## Si₀.₅Ge₀.₅(100)-(2×1) with its dimer atoms each bearing one Cl, etch step (*Si)2(*SiCl)GeCl + Cl2(g) → (*Si)2GeCl2 + *SiCl2 (Cl2 breaking the Ge-Si dimer bond), at a site where one Ge atom starts bonded to Cl at 2.16, Si at 2.40, Si at 2.41, Si at 2.46 Å, 1.22 nm² cell
r2SCAN+rVV10 results
remark: one random arrangement of the alloy
length of the newly formed Ge-Cl bond in the product: 2.24 Å
length of the newly formed Si-Cl bond in the product: 2.10 Å